formula, space group, system, functional, remark, result
trigonal Pd2CuNiIn4Bi2, P3m1, 2 + 2 superlattice, DFT (r2SCAN), -, computed band-gap energy 0.0 eV
Sr3Ca3SeTeS4, P1, 1 + 1 superlattice, hybrid DFT (HSE06), -, formation energy from the elements -2.2 eV atom⁻¹
SnPbO2, Pm, 3 + 3 superlattice, r2SCAN+rVV10, -, volumetric mass density 7.964 g/cm^3; mean NN distance 2.172 angstrom; lattice parameter a 3.652 angstrom; b 3.424 angstrom; lattice constant c 17.91 angstrom; angle β between the conventional lattice vectors a and c 90.41 degrees
hexagonal AgAu6In, P-6m2, -, DFT (r2SCAN), -, computed band-gap energy 0.0 eV
monoclinic HfTiO, P2/c, 2 + 2 superlattice, DFT (LDA), -, electronic density of states near the Fermi level (within about 0.4 eV) 0.371 states/eV per atom
K2Al2SeS3, Cm, -, r2SCAN+rVV10, doubtful: it includes the strain energy of another functional's geometry, formation energy from the elements -1.4 eV atom⁻¹
Co6NiPt, P4/mmm, 2 + 2 superlattice, HSE12, -, computed band-gap energy 0.0 eV
rock salt mercury sulfide, -, -, WC, -, electronic density of states near the Fermi level (within about 0.4 eV) 0.413 states/eV per atom
MgLa2CoCd, P4/mmm, -, DFT (r2SCAN), -, formation energy from the elements -0.1 eV atom⁻¹
rhombohedral Sc4RuCuAgGa, R3m, 1 + 1 superlattice, SevenNet-0 (machine-learned potential), -, formation energy from the elements -0.5 eV atom⁻¹
orthorhombic SrCoPdGa, Pmm2, 1 + 1 superlattice, PBEsol+DMFT, -, maximum dynamically screened moment of a d shell in the paramagnetic state 0.885 μB; largest instantaneous d-shell magnetic moment 1.544 μB; quasiparticle mass enhancement factor m*/mb 2.534
CaFeRuNi3, P6/mmm, 2 + 2 superlattice, DFT (PBEsol), -, formation energy from the elements 0.1 eV atom⁻¹